{"compound": "LaBi2O4I", "space_group": "P4/mmm", "method": "r2SCANh", "computed band-gap energy [eV]": 2.09}
{"compound": "Nb6InSn", "space_group": "Pm-3", "method": "DFT (PBEsol)", "density of states N(E) averaged over approximately EF ± 0.2 eV [states/eV per atom]": 1.483}
{"compound": "TiRu6P4", "space_group": "P-6m2", "method": "AM05", "E_f [eV atom⁻¹]": -0.69}
{"compound": "CuAlSTe", "space_group": "Cc", "system": "+1% biaxial strain in the (001) plane", "method": "CAM-B3LYP+SOC", "computed minimum direct energy gap [eV]": 5.097}